DFT results

calcium manganese niobium oxide Ca2MnNbO6 (P1) | DFT-r2SCAN | volume: 11.6 Å³/atom